DFT results

At the PET-MAD level, LiGaSnF6 in Pc (temperature: 800) shows an average linear CTE (300–800 K, MD with a universal MLIP) of 35.5 ppm/°C and an α_max − α_min among the a, b and c axes (300 K to 800 K, uMLIP-MD) of 11.5 ppm/°C.